{"compound": "an O vacancy with added F near the interface of SiO2 on the polar faces of 4H-SiC (model 3)", "system": "0.8 Å into the amorphous SiO2 from interface 1, the Si face, (0001), of 4H-SiC against SiO2", "method": "DFT-HSE06", "remark": "one site in one model; the passivant doesn't stay bonded at the defect; this method missed its lab check", "thermodynamic transition level ε(0/-1) relative to the 4H-SiC valence band maximum [eV]": 2.26}